{"formula": "Mn2Fe3Ge", "sg": "#194", "xc": "HSE06", "formation enthalpy [eV per atom]": 0.00}
{"formula": "YCuSnS3", "sg": "#11", "xc": "MS2", "remark": "doubtful: it includes the strain energy of another functional's geometry", "formation enthalpy [eV per atom]": -1.13}
{"formula": "V6RhGa", "sg": "#200", "xc": "r2SCAN", "formation enthalpy [eV per atom]": -0.31}
{"formula": "Zr3PtNiMnAl3", "sg": "#174", "xc": "MACE-MPA-0 (machine-learned potential)", "formation enthalpy [eV per atom]": -0.70}